## Ag3As (Pmm2)
DFT (PBEsol) results
density of states within about 0.2 eV of the Fermi level: 0.298 states/eV per atom
mean Fermi velocity: 7.699 10⁵ m/s

## B2 AgMg (Pm-3m, no. 221)
DFT (r2SCAN) results
density of states within about 0.2 eV of the Fermi level: 0.269 states/eV per atom
mean Fermi velocity: 13.27 10⁵ m/s
melting point: 1065 K
experiment: melting point 820 °C

## ordered SnS0.5Se1.5, 2D slab, fixed Mo2SSe3 cell
DFT (PBE) results
remark: doubtful
density of states within about 0.2 eV of the Fermi level: 0.331 states/eV per atom

## L12 Pt3Ti (Pm-3m, no. 221)
DFT (r2SCAN) results
remark: doubtful
density of states within about 0.2 eV of the Fermi level: 0.321 states/eV per atom